HSE06 on r²SCAN geometries predicts that an O atom (bonded to 3 In; 3.24 Å from the defect) at an O vacancy holding two H (charge 0; as two H on metals; the missing O was bonded to 1 In and 2 Ga; nearest metals Ga at 2.0 Å, Ga at 2.1 Å, In at 2.4 Å, In at 2.9 Å and Ga at 3.6 Å) in amorphous In-Ga-O with In:Ga = 2:1 (remark: such values missed their lab check; a learned potential made the glass) has a nuclear quadrupole coupling constant C_Q of ¹⁷O of 4.18 MHz.
HSE06 predicts that oxygen vacancy near the SiO$_{2}$/Si(001) interface (a-SiO$_{2}$ side of interface 1, d = 1.1 Å) (remark: one site in one model; a metastable level; this method missed its lab check) has a thermodynamic charge-state transition energy (+2/+1) from the top of the silicon valence band of 0.57 eV.
r2SCAN predicts that an In atom (neighbours O at 2.05, 2.05, 2.06 and 2.18 Å; nearest metal In at 3.16 Å; 2.43 Å from the defect) at an O vacancy (charge +2; the missing O was bonded to 4 In; nearest metals In at 2.4 Å, In at 2.4 Å, In at 2.5 Å, In at 2.6 Å and Zn at 3.7 Å) in amorphous In-Zn-O with In:Zn = 5:1 (remark: such values missed their lab check, which had only other elements; a learned potential made the glass) has a ¹¹⁵In NMR quadrupolar coupling parameter C_Q of 303 MHz and an asymmetry parameter of the nuclear quadrupole interaction of 0.15.
ωB97X-D3(BJ) gives the gas-phase reaction of NiCl$_{2}$ with SiH$_{2}$Cl$_{2}$ giving the oxidative-addition product NiH(SiHCl$_{2}$)Cl$_{2}$ a Hirshfeld partial charge on the Ni atom of the first reactant of 0.41 e, a second reactant's reacting Si–H bond length of 1.47 Å, a Mayer bond order of the second reactant's reacting silicon–hydrogen bond of 0.94 and a Hirshfeld charge on Si in the second reactant of 0.35 e.
r2SCAN gives a nearest-neighbor As$_\text{Ga}$–S$_\text{As}$ pair in zinc-blende GaAs (lowest formation energy configuration for each q) a lowest principal elastic dipole moment at charge +1 and E$_{F}$ = E$_{v}$ (positive sign: defect expands the lattice) of -2.3 eV, an intermediate principal value of the elastic dipole tensor (positive = expansive) for charge state +1, Fermi level at the VBM of -2.3 eV and a highest principal component of the elastic dipole tensor, P$_{max}$ (charge state +1, Fermi level at the valence band maximum, positive for expansion of the host) of 12.7 eV.
LAK with a full core hole on r²SCAN geometries predicts that an O atom (neighbours In at 2.11 Å (which has 5 O), In at 2.14 Å (5 O), In at 2.33 Å (6 O), In at 2.39 Å (6 O); 2.53 Å from the defect) at an O vacancy (charge +2; the missing O was bonded to 3 In; nearest metals In at 2.3 Å, In at 2.3 Å, In at 2.6 Å, In at 3.0 Å and In at 3.5 Å) in In$_{2}$O$_{3}$ with an amorphous structure (broadened by 1 eV, energy scale aligned to the experimental peak of ZnO) (remark: not checked against measurements; a learned potential made the glass; includes a lasting rearrangement of the glass) has a maximum cross-section σ$_{max}$ of the 1st of 3 O K-edge absorption peaks of 0.85 Mb, an O K-edge XANES peak height (absolute cross section, 2nd of 3 peaks) of 0.72 Mb and an O K-edge XANES intensity at the top of peak 3 of 3 (as a cross section) of 0.52 Mb.
r2SCAN predicts that t-phase HfO$_{2}$ (P42/nmc) anion-doped with Se on 1.56% of the anion sublattice (fully relaxed Hf$_{32}$O$_{63}$Se supercell) (remark: the same calculation in r2SCAN+rVV10 missed its lab check; the tetragonal cell is distorted, and is tetragonal only on average; the cell is held, and may deform if free) has a direction-averaged clamped-strain static permittivity of 27.5, a lowest principal static dielectric constant at constant strain of 16.3, a median principal value of the static relative permittivity tensor, constant strain of 26.6 and a maximum principal value of the clamped static dielectric tensor (constant strain) of 39.8.
PBEsol gives one adsorbed Cu atom on an Re(0001) substrate (remark: the same calculation in r2SCAN+rVV10 missed its lab check on metal adatoms) an E$_{b}$ of the adatom relative to the free atom (negative = bound) of -3.707 eV.
r2SCAN predicts that a regular Ge-Ge bond with added 2 H near the interface of GeO2 on Ge(001) (1.1 Å into the Ge from interface 1) (remark: one site in one model; shallow levels aren't counted) has a charge state stable for all Fermi levels in the Ge band gap of 0.00 e.
r²SCAN+rVV10 predicts that an S vacancy near the interface of amorphous Al2O3 on monolayer MoS2 (1.5 Å into the monolayer MoS2 from interface 1) (remark: one site in one model; a broken-symmetry spin state; the same calculation in HSE06 missed its lab check) has a CTL (0/-1) referenced to the VBM of single-layer MoS$_{2}$ of 1.27 eV.
optB86b-vdW on r²SCAN geometries predicts that vacancy-mediated migration of Ir in NiSi$_{2}$ (Fm$\bar{3}$m) (Ir_Si + V_Si start, lowest-energy pair with Ir on the Ni site, rich limits from the elemental phases or spontaneous vacancy formation, competing phases ignored) (remark: the same calculation in r2SCAN missed its lab check; may not be converged with the cell's size; an upper bound; diffusion in real samples may be far faster) has a Q with thermal equilibrium vacancies (Ni-rich limit) of 1.47 eV and a Q with thermal equilibrium vacancies (Si-rich limit) of 1.96 eV.
r²SCAN ΔSCF on r²SCAN+rVV10 geometries predicts that a C atom (in C10H28GeO2SbSi2; bonded to 3 H and Si; one of 6 alike) of the adsorbed product of the step O-Ge(OEt)3* + Sb(SiMe3)3 → O-Ge(OEt)2(Sb(SiMe3)2)* + SiMe3(OEt) (earlier: Ge(OEt)4 binds at O-H and loses OEt as EtOH) on α-cristobalite SiO$_{2}$(101) slab with single (Q3) silanols at a coverage of 4.9 nm⁻² (surface coverage 0.61 nm⁻²) (remark: not checked against measurements; the product may have lower forms; less sure, as electrons probably drifted into a level that the hole pulls down) has a core-level C 1s binding-energy shift (relative to C bonded to 3 H and Si in gaseous Sb(SiMe3)3) of 0.14 eV and a final-state (screening) part of the C 1s shift (relative to C bonded to 3 H and Si in gaseous Sb(SiMe3)3) of -0.62 eV.
ωB97X-D3(BJ) gives gaseous IrCp(vtms)(CO)⁻ (doublet, anion of: carbonyl(cyclopentadienyl)(vinyltrimethylsilane)iridium) (remark: the ion is at best metastable) a Hirshfeld spin population on the vinyltrimethylsilane ligand of 0.11 and a Hirshfeld spin on the bound CO of 0.10.
transition-state theory on PBEsol with r²SCAN+rVV10's prefactor gives a single Ta adatom at a close-packed step of Cu(100) (remark: the same calculation in r2SCAN+rVV10 missed its lab check on barriers; the adatom is metastable, as it's lower once it enters or rearranges the surface; functionals disagree on its spin; the prefactor is assumed, and may be tenfold off) a frequency per pathway of exchange descent at the step edge at 25 °C of 2.4e+08 s⁻¹, a frequency per pathway of exchange descent at the step edge at 100 °C of 1.5e+09 s⁻¹, a frequency per pathway of exchange descent at the step edge at 250 °C of 1.2e+10 s⁻¹ and a frequency per pathway of exchange descent at the step edge at 400 °C of 3.8e+10 s⁻¹.
r2SCAN gives N on O's site next to a vacancy of O in alpha-Al2O3 (R-3c) (charge +3, C2 symmetry) a N-O bond distance at the defect site of 1.557 Å and a total spin moment m$_{spin}$ of 0 μB.
r2SCAN predicts that C on O's site with added H near the interface of amorphous SiO2 on amorphous InGaZnO4 (1.7 Å into the amorphous InGaZnO4 from interface 1) (remark: one site in one model; includes a wider rearrangement of the stack; the passivant doesn't stay bonded at the defect; not checked against measurements) has an E$_{bind}$ of H (isolated-atom reference, positive = stable against loss of the atom), same charge +3 with and without the atom of 3.30 eV.
PBEsol gives amorphous Ir36Ta54N10 (melt-quenched) (remark: not fully relaxed; a learned potential made the glass) a density of states at the Fermi energy N(E$_{F}$) of 0.62 states/(eV atom).
r2SCAN predicts that a Zn atom (bonded to 4 O; 2.99 Å from the defect) at interstitial H (charge -1; as a hydroxyl; nearest metals Zn at 2.6 Å, Zn at 2.6 Å, Zn at 2.6 Å, Ga at 2.6 Å and Zn at 2.8 Å) in amorphous mixed oxide of indium, gallium and zinc in the atomic proportions 1:3:6 (remark: such values missed their lab check; a learned potential made the glass; it may ionize in a larger cell; metals trap two of the electrons, and in HSE06 such forms are almost never as stable as charge +1; includes a lasting rearrangement of the glass) has a QCC C_Q for Zn-67 of 23.2 MHz and an asymmetry parameter of the nuclear quadrupole interaction of 0.50.
PBEsol on HSE06 geometries gives S on Ge's site next to Si on Ge's site in diamond-cubic Ge (Fd-3m) (at the measured lattice, charge +1, spin 1/2, about Cs symmetry, nucleus: Ge with 4 Ge at 2.44 to 2.45 Å, 6.09 Å from the atom with the most spin) a spin density integrated over the atom's Voronoi cell of 0.019 electrons.
r2SCAN predicts that a Ga atom (with a share of the trapped electrons; neighbours O at 1.90, 1.93 and 1.95 Å; nearest metal Ga at 2.41 Å; 3.92 Å from the defect) at interstitial H (charge -1; as a hydroxyl; nearest metals Zn at 2.5 Å, Ga at 2.5 Å, Ga at 2.6 Å, Ga at 2.6 Å and Ga at 2.8 Å) in amorphous Ga-Zn-O with Ga:Zn = 5:1 (remark: a learned potential made the glass; metals trap two of the electrons) has a change in atomic-sphere s occupancy Δn$_{s}$ (same atom, with the defect minus without) of 0.10.
transition-state theory on RPBE//r²SCAN+rVV10 predicts that the reaction N2H4 → NH2* + NH2* (dissociative adsorption) on clean (111) surface of Pt (surface supercell of 1.07 nm²) (remark: r2SCAN+rVV10 missed its lab check on barriers; a structure isn't fully relaxed; its electronic state is in doubt) has a common logarithm of the rate constant in s⁻¹ for the adsorbed reactant to cross the barrier at 100 °C of 2.4, a common logarithm of the rate constant in s⁻¹ for the adsorbed reactant to cross the barrier at 200 °C of 4.6, a common logarithm of the rate constant in s⁻¹ for the adsorbed reactant to cross the barrier at 300 °C of 6.0 and a common logarithm of the rate constant in s⁻¹ for the adsorbed reactant to cross the barrier at 400 °C of 7.0.
ωB97M-V//ωB97X-D3(BJ) predicts that the gas-phase dissociation Ti(OMe)4(OMe2) → Ti(OMe)3(OMe2) + OCH3 (remark: not checked against measurements) has a BDE(0 K) of 3.75 eV.
PBEsol on HSE06 geometries predicts that a nearest-neighbor Al$_\text{Hf}$–Sc$_\text{Hf}$ pair in o-HfO$_{2}$ (Pca2$_{1}$) (charge -1, spin 1/2, about C1 symmetry, nucleus: Sc with 7 O at 2.04 to 2.57 Å, part of the defect, 2.57 Å from the atom with the most spin) (remark: this charge is never the stable one; the electron may be partly the host's own) has a spin density integrated over the atom's Voronoi cell of -0.002 electrons.
r²SCAN with a full core hole gives an O atom (neighbours Ga at 1.85 Å (which has 4 O), Zn at 2.02 Å (4 O), Ga at 2.15 Å (6 O), In at 2.17 Å (5 O); 3.77 Å from the defect) at an O vacancy (charge +2; the missing O was bonded to 1 In, 2 Ga and 1 Zn; nearest metals In at 2.0 Å, Ga at 2.0 Å, Zn at 2.2 Å, Ga at 2.4 Å and Ga at 3.4 Å) in amorphous mixed oxide of indium, gallium and zinc in the atomic proportions 2:3:1 (remark: such values missed their lab check; a learned potential made the glass; includes a lasting rearrangement of the glass) an O K-edge XAS onset shift vs. the same atom in the defect-free structure of 0.81 eV and an O K-edge absorption centroid shift relative to the same atom without the defect of -0.22 eV.